Computed values

tetragonal Cr2 Mo4 Nb8 O7 [P4/mmm] by HSE06 hybrid DFT -> calculated Eg 0.00 eV
orthorhombic Hg1 Mn5 Rb2 Te8 Tl2 [P2_12_12] by HSE06 hybrid DFT -> calculated Eg 1.83 eV
monoclinic As4 Ga2 In2 Te1 Zn1 [Cm] by G0W0 with spin-orbit coupling -> calculated Eg 0.85 eV
K2MgHgCdTe4 [I222] by HSE06 hybrid DFT -> calculated Eg 2.11 eV